Computed values

Q: What does r2SCAN give for Ca2NbO6Y in P21/c, monoclinic?
A: The volume is 13.1 Å³ per atom.

Q: What does r2SCAN give for Ag3Hg2Sc in C2/m, monoclinic?
A: The net moment is 0.00 μB per atom.

Q: What does r2SCAN give for MoSnTa in P4/nmm, tetragonal?
A: The net moment is 0.00 μB per atom.

Q: What does r2SCAN give for a PrPtSb(11-22) slab in P-6m2, hexagonal?
A: The work function is 3.90 eV.